Calculated properties

r2SCAN meta-GGA gives monoclinic SrCoS₂O₈ (C2/m) (in the unit cell of BaCoS₂O₈) (remark: without LO-TO splitting) a highest Γ-point phonon frequency of 1197 cm-1.